At the rev-vdW-DF2 level, the band of the Hf-Cl stretch of Cl bonded to Hf (the lower in wavenumber of 2 such; one mode per cell) at the reacting site after the step O-HfCl3* + N2H4 → O-HfCl2(NHNH2)* + HCl (earlier: HfCl4 binds at O-H and loses Cl as HCl) on alpha-cristobalite SiO₂ (101) surface carrying 4.9 × 10¹⁴ single silanols/cm² (cell area 1.6 nm²) (remark: such values missed their lab check in r2SCAN+rVV10; the product may have lower forms; less sure, as it couples to atoms that were held) shows a harmonic wavenumber of 309 cm-1. According to r2SCAN+rVV10, the band of the rock of NH2 bonded to Si (the 2nd highest in wavenumber of 3 such; one mode per cell) at the reacting site after the step N-H* + Hf(NEtMe)4 → N-Hf(NEtMe)3* + HNEtMe on β-Si₃N₄(0001) with NH₂ and NH coverages of 6.0 and 6.0 nm⁻² (cell area 1.5 nm²) (remark: such values missed their lab check in r2SCAN+rVV10; the product may have lower forms; less sure, as it couples to atoms that were held) has a harmonic wavenumber of 854 cm-1 and a harmonic wavenumber with D in place of H of 637 cm-1.